Computed values

Within MS2, SnGe4Se3Te2 (I4mm) is found to have a calculated electronic band gap of 0.35 eV.

Within HSE, Li2AlGaSe4 (P-42m) is found to have a ρ_calc of 3.850 g cm⁻³, a mean NN distance of 2.437 Å, an average distance from Ga to its 4 nearest neighbors of 2.432 Å and an average distance from Al to its 4 nearest neighbors of 2.407 Å.

The (001) surface of CaZnSn (Pnma, orthorhombic) (slab thickness = 11.9 Å) was studied in r²SCAN, where its electronic density of states near the Fermi level (within about 0.2 eV) equals 0.243 states/eV per atom.

The (10-10) surface of NaTl2CrCl6 (P-3m1, trigonal) (slab thickness = 6.0 Å) was studied in HSE, where its total magnetic moment per atom equals 0.30 μB/atom.

The (110) surface of Li2CaI4 (C2/m, monoclinic) (slab thickness = 13.0 Å) was studied in TASK, where its calculated electronic band gap equals 5.39 eV.

Within r²SCAN+SOC, a neutral Sn vacancy (V_Sn) in La3RhIn3Sn2 (P31m, trigonal) (periodic cell with 27 atoms) is found to have an electronic density of states near the Fermi level (within about 0.4 eV) of 0.477 states/eV per atom.

Within r²SCAN+SOC, vanadium on the Ti site in r-TiAl2 (1 out of 8) is found to have an electronic density of states near the Fermi level (within about 0.4 eV) of 0.458 states/eV per atom.

A neutral Rh vacancy (V_Rh) in Mg4Rh2AuCu (R-3m, rhombohedral) (32 atoms per supercell, pure elements as reference) was studied in MACE-MPA-0 (machine-learned potential), where its ΔEf equals 0.91 eV.